DFT results

Within DFT-r2SCAN, a P vacancy decorated with F near the Al₂O₃ on In-terminated InP(001) interface (depth 2.0 Å in InP from interface 1, upper cation-terminated InP(001)/Al₂O₃ interface) (remark: one site in one model; shallow levels aren't counted; includes a wider rearrangement of the stack; its depth differs with its charge) is found to have a stable charge with the Fermi level at the VBM of InP of 2 e and a stable charge with the Fermi level at the CBM of InP of 0.00 e.